crystal  symmetry  theory  remark  result
monoclinic InHf3N5  C2/m, monoclinic  r2SCAN meta-GGA  -  formation enthalpy -1.46 eV/atom
monoclinic SbAsTe2Se  C2/m, monoclinic  r2SCAN+rVV10  -  ρ 6.04 g/cm³; energy above the lowest-energy combination of other phases 15 meV per atom; cohesive energy 2.82 eV/atom
orthorhombic Ba2CuZrN3  Cmcm, orthorhombic  r2SCAN meta-GGA  the magnetic order is undecided  magnetic moment per atom 0.02 μ_B/atom
Mg2TaO4  Immm  r2SCAN meta-GGA  -  V/N 11.4 Å3/atom
orthorhombic LaAlSiS5  Pna2_1, orthorhombic  r2SCAN+rVV10  -  formation enthalpy -1.48 eV/atom
Mn3CoNi2  C2/m  r2SCAN meta-GGA  -  maximum on-site magnetic moment 3.58 μ_B; volume magnetization μ_0M 0.94 T; Fermi-level spin polarization magnitude 44 %; ferromagnetic stabilization energy relative to the lowest competing magnetic order -71 meV per magnetic atom
trigonal TiMo3Mn6Ge2  P3m1, trigonal  r2SCAN meta-GGA  -  bulk elastic modulus 148 GPa
monoclinic V2AlAs3  P2_1, monoclinic  r2SCAN+rVV10  -  V/N 18.1 Å3/atom